First-principles data

We ran r2SCAN+rVV10 on the (112) surface of MgPt3 (I4/mmm) and found that its specific surface energy is 2.1 J m⁻².